Simulation summary

Formula  Symmetry  System  Theory  Remark  Transverse orbital magnetoresistance ratio averaged over three axes for field times mean free path of 100 T nm [%]  Transverse orbital magnetoresistance ratio averaged over three axes for field times mean free path of 1000 T nm [%]  Orbital magnetoresistance with field parallel to current (average of three axes, B times mean free path = 100 T nm) [%]  Orbital magnetoresistance with field parallel to current (average of three axes, B times mean free path = 1000 T nm) [%]
Pt7Cu  Fm-3m  r2SCAN structure  PBEsol + Boltzmann transport with a constant mean free path  not checked against measurements  4.8  67  3.3  43